Calculated properties

r²SCAN predicts that NbCrGe in Pnma, No. 62 has a mean Bader charge (Nb) of 0.92 e, a mean Bader charge (Cr) of 0.44 e and a mean Bader charge (Ge) of -1.36 e. r²SCAN+rVV10 predicts that C₂₄H₂₈B₂N₁₆O₂Sr in P1̄, No. 2 has a mean Bader charge (Sr) of 1.68 e, a mean Bader charge (B) of 2.32 e, a mean Bader charge (C) of 0.60 e, a mean Bader charge (O) of -1.33 e, a mean Bader charge (N) of -1.44 e and a mean Bader charge (H) of 0.17 e.